Computed values

| Compound | Theory | Result |
|---|---|---|
| Ima2 Ca₂Ga₂O₅ (010)/Pnnm FeAs₂ (010) junction | r²SCAN+rVV10 with HSE06 band edges | VBM of Ca₂Ga₂O₅ relative to FeAs₂ -2.32 eV; CBM of Ca₂Ga₂O₅ relative to FeAs₂ 0.356 eV |
| P4/nmm HfSiS (001) on Im3̄m W (100) | r²SCAN+rVV10 | work of separation 2.55 J/m²; shortest nearest-neighbor distance across the interface 2.33 Å; work function of HfSiS minus that of W 0.383 eV |
| junction between GaSb₀.₁₂₅As₀.₈₇₅ and In₀.₇₅Ga₀.₂₅As₀.₃₁₂₅P₀.₆₈₇₅, pseudomorphic on GaAs(001) | HSE06 + spin-orbit coupling | CBM of In0.75Ga0.25As0.3125P0.6875 relative to GaSb0.125As0.875 -0.178 eV; VBM of GaSb0.125As0.875 relative to In0.75Ga0.25As0.3125P0.6875 0.338 eV; calculated band gap of GaSb0.125As0.875 1.06 eV; calculated band gap of In₀.₇₅Ga₀.₂₅As₀.₃₁₂₅P₀.₆₈₇₅ 1.22 eV |
| Im3̄m Nb (110) on Im3̄m K (110) | r²SCAN+rVV10 | work of separation 1.02 J/m²; shortest nearest-neighbor distance across the interface 3.36 Å; work function of Nb minus that of K 2.32 eV |
| P3̄m1 Nd₂O₂Se (0001) on I4̄2d CuGaSe₂ (101) | r²SCAN+rVV10 | work of separation 0.488 J/m²; shortest nearest-neighbor distance across the interface 1.93 Å; interface dipole Δ -0.996 eV |
| Hg0.3125Cd0.6875Te/CdTe on CdTe(001) | HSE06 + spin-orbit coupling | CBM of CdTe relative to Hg₀.₃₁₂₅Cd₀.₆₈₇₅Te 0.405 eV; VBM of Hg₀.₃₁₂₅Cd₀.₆₈₇₅Te relative to CdTe 0.168 eV; calculated band gap of Hg₀.₃₁₂₅Cd₀.₆₈₇₅Te 0.693 eV; calculated band gap of CdTe 1.27 eV |
| Fm3̄m RaF₂ (111)/Fd3̄m Si (111) junction | r²SCAN+rVV10 with HSE06 band edges | VBM of RaF₂ relative to Si -2.94 eV; CBM of RaF₂ relative to Si 3.75 eV |
| Fm3̄m BaSe (100)/Pa3̄ MgTe₂ (100) junction | r²SCAN+rVV10 with HSE06 band edges | VBM of BaSe relative to MgTe₂ 0.453 eV; CBM of BaSe relative to MgTe₂ 1.38 eV |